Within LDA, cubic rocksalt (B1) GaN with lithium and hafnium substituting 2.08% and 4.17% of the cations, respectively (zero external stress, random alloy modelled by one Ga45Hf2LiN48 SQS) (remark: the same calculation in r2SCAN+rVV10 missed its lab check) is found to have an energy relative to the wurtzite phase of 755.4 meV per formula unit.
Within r2SCAN+rVV10, an I atom (bonded to Zr of the surface; accepting an H bond from O) of reacted HI (split into I (on Zr) and H (on O)) on bare monoclinic ZrO2(-111) (coverage 0.75 per nm²) (remark: other products may be lower) is found to have a bond length I-Zr (to the surface) of 3.00 Å, a hydrogen-bond length from H to its acceptor (accepted from O) of 2.89 Å and a height above the adsorbate-free surface's top heavy atom of 1.4 Å.
Within r2SCAN+rVV10//rev-vdW-DF2, Al(C2H5)Cl2(ads) → Al(C2H5)Cl(ads) + Cl(ads) on RuAl(110) with mixed Al/Ru termination (remark: the same calculation in rev-vdW-DF2 missed its lab check; the saddle is mainly another motion than the bond's breaking; the slab's lower magnetic state isn't used) is found to have an activation barrier from the adsorbed reactant of 0.26 eV and an energy of the transition state relative to the gas-phase reactant of -2.43 eV.
an O vacancy near the interface of orthorhombic Hf0.5Zr0.5O2(100) on amorphous Al2O3 (0.8 Å into the orthorhombic Hf0.5Zr0.5O2 from interface 1, total charge 0, reaction: the O vacancy + H2 → 2 H on its cations) was studied in HSE06 + transition-state theory with a kT/h prefactor (remark: one path at one site in one model; the bonds that change differ from those named; a carrier stays in the bands, so the reacting atoms have another charge; not checked against measurements), where its log10 of the zero-point-corrected reverse rate per second (at 125 °C) equals 6.4 and its log10 of the zero-point-corrected reverse rate per second (at 400 °C) equals 9.3.
A Si atom (bonded to 1 H at 1.65 Å, 3 Si at 2.32 to 2.34 Å and 1 Ge at 2.58 Å; bonded to the added H; 6.6 Å into the Si0.5Ge0.5 from the interface) at interstitial H (charge -1; 7.5 Å into the Si0.5Ge0.5 from the interface) in a stack of epi-Si0.5Ge0.5 on (001) Si with no strain relaxation was studied in PBEsol ΔSCF on HSE06 geometries (remark: atoms' shifts narrowly missed their lab check; one small model of the interface; the frozen core made Si's shifts 12% too large in test molecules), where its core-level Si 2p binding-energy shift (relative to the same atom without the defect) equals -0.39 eV, its initial-state part of the Si 2p shift (relative to the same atom without the defect) equals -0.43 eV and its final-state (screening) part of the Si 2p shift (relative to the same atom without the defect) equals 0.04 eV.
Within r2SCAN on HSE06 geometries, Al on Si's site next to N on O's site in ZrSiO4 [I41/amd] (charge +3, spin 1/2, about C1 symmetry, nucleus: Si with 4 O at 1.62 to 1.64 Å, 3.04 Å from the atom with the most spin) (remark: the isotropic part lacks core polarization) is found to have an isotropic ²⁹Si hyperfine coupling a of -0.14 MHz and an axial ²⁹Si hyperfine coupling b (A∥ = a + 2b) of -0.47 MHz.
interstitial H in a stack of monoclinic HfO2(010) between TiN(001) electrodes with 3.7 more O per nm² (4.5 Å from the electrode's outer plane at interface 1, in the monoclinic HfO2, 9.4×10¹³ per cm²) was studied in r²SCAN (remark: one site in one model), where its number of Bader electrons that the electrode gains from the defect equals 0.54, its Bader charge of the H atom equals 0.62 e and its length of the H atom's shortest bond, to O equals 0.980 Å.
Zn on Al's site next to interstitial H in wurtzite AlN [P63mc] (net spin 1 μB at charge +1 and 0 μB at charge 0) was studied in HISS (remark: such values missed their lab check), where its vertical emission energy if radiative (electron capture at charge +1) equals 5.33 eV and its vertical photoionization energy (hole release from charge +1) equals 1.28 eV.